First-principles data

Calculations on the ligand transfer F* + Hacac → acac* + HF, which hands acac to a top Hf atom (originally bonded to 6 F) on HfF4(100) (1.52 nm² cell) with r2SCAN+rVV10 yield a length of the newly formed O-Hf bond in the product of 2.10 angstrom. With r2SCAN+rVV10, we obtain for the reaction C3H9OSi* + H2O → C3H10OSi + OH* at a full inhibitor layer of chlorotrimethylsilane (bound by SiMe3Cl + H* → SiC3H9* + HCl; 2.5 per nm²) on amorphous HfO₂ surface with an OH density of 6.7 nm⁻² (simulation cell cross-section 1.19 nm²) (remark: one patch of a glass that a learned potential made) a length of the new O-Hf bond in the product of 1.95 angstrom.